Simulation summary

When unstrained MnO2 (β) is measured, the band gap is 0.26 eV (thermal gap from intrinsic conduction, intrinsic conductivity vs temperature). According to PBEsol+U, MnO$_2$ (manganese oxide) (space group P4$_2$nm, no. 102) (+1.5% (001) biaxial strain) has a theoretical band gap of 0.4 eV.
According to DFT-LDA, S$_3$SeSnZr (space group P3m1, no. 156) has a theoretical band gap of 0.3 eV.
In experiments on LaS (Fm-3m) at ambient pressure, the band gap is 0 eV (a metal, no gap). At the rSCAN level, rock-salt LaS (6 GPa) shows a theoretical band gap of 0.0 eV.
At the rSCAN level, SnZrReSe$_6$ (tin zirconium rhenium selenide) (space group P3m1, no. 156) shows a theoretical band gap of 0.0 eV.
According to PBE+D3, Cd$_4$SeTe$_3$ (space group I$\bar{4}$2m, no. 121) (lattice fixed to that of Hg$_4$SeTe$_3$) has a theoretical band gap of 0.5 eV.
Experiment gives unstrained AlAu2 (phase not stated) a band gap of 0 eV (metallic, no gap). According to GGA-PBE, intermetallic AlAu$_2$ (space group I4/mmm, no. 139) (lattice fixed to that of ScAu$_2$) has a theoretical band gap of 0.0 eV.
According to rSCAN, RuCoH$_3$ (ruthenium cobalt hydride) (space group Cmcm, no. 63) has a theoretical band gap of 0.0 eV.
At the PBE0@PBE level, Ca$_2$H$_4$MgO$_{10}$P$_2$ (space group P$\bar{1}$, no. 2) (-1% (001) biaxial strain) shows a theoretical band gap of 8.4 eV.
At the WC level, intermetallic AuZr$_2$ (space group I4/mmm, no. 139) shows a theoretical band gap of 0.0 eV.
According to HSE06 hybrid DFT, a two-dimensional (2D) nanosheet of MoS$_3$ (molybdenum sulfide) (remark: doubtful: the step to a band edge, which was taken from another method's bands, may not hold here) has a theoretical band gap of 2.1 eV.
According to GGA-PBE, Al$_2$B$_3$N$_5$ (space group R3m, no. 160) (+3% strain along the [0001] axis, no transverse cell relaxation) has a theoretical band gap of 2.5 eV.
According to DFT-LDA, SnHf$_3$O$_8$ (tin hafnium oxide) (space group P3m1, no. 156) has a theoretical band gap of 3.9 eV.
In experiments on CdS (P63mc), the band gap is 2.42 eV (wurtzite, at Γ). According to TPSS, wurtzite CdS (space group P6$_3$mc, no. 186) (wurtzite-type initial configuration) has a theoretical band gap of 1.4 eV.
At the DFT-LDA level, PbSSeZn (space group Amm2, no. 38) shows a theoretical band gap of 0.0 eV.
At the PBE+D3(BJ) level, AgLaOS (space group P3m1, no. 156) (sheared by +6.75% between the [1$\bar{1}$00] and [0001] axes) shows a theoretical band gap of 0.2 eV.
In the lab, (In0.25Ga0.75)2O3 (alloy) shows a band gap of 4.55 eV (film). According to GGA-PBEsol, InGa$_3$O$_6$ (indium gallium oxide) (space group Cm, no. 8) (+0.8% strain applied along the [001] axis) has a theoretical band gap of 1.5 eV.
At the r2SCAN meta-GGA level, AsGa$_3$O$_{12}$P$_2$ (space group C2, no. 5) (+1.6% biaxial strain in (001), no Poisson relaxation) shows a theoretical band gap of 4.5 eV.
At the PBE+D2 level, Sc$_5$AlN$_6$ (scandium aluminum nitride) (space group P31m, no. 157) shows a theoretical band gap of 0.7 eV.
At the revPBE level, TiRu$_3$O$_8$ (titanium ruthenium oxide) (space group Immm, no. 71) (+1.6% biaxial strain in (001), no Poisson relaxation) shows a theoretical band gap of 0.0 eV.
At the DFT-LDA level, Ba2SrCaTi4O12 (space group I4/mmm) (+2% biaxial strain in the (110) plane) shows a theoretical band gap of 1.8 eV.
According to GGA-PBEsol, Na$_2$TaNbO$_6$ (sodium tantalum niobium oxide) (space group R3, no. 146) (sheared by +0.75% between the [1$\bar{1}$00] and [0001] axes) (remark: doubtful: the k-points may have missed a band edge, or a crossing of bands) has a theoretical band gap of 4.3 eV.
According to GGA-PBEsol, In2PAs (space group R3m) (+1% uniaxial strain along [11-20]) has a theoretical band gap of 0.0 eV.
According to WC, Al$_2$MoO$_6$ (aluminum molybdenum oxide) (space group P$\bar{3}$1m, no. 162) has a theoretical band gap of 1.7 eV.
At the HSE06 hybrid DFT level, Mn6Zn2BN (space group P4/mmm) shows a theoretical band gap of 0.0 eV.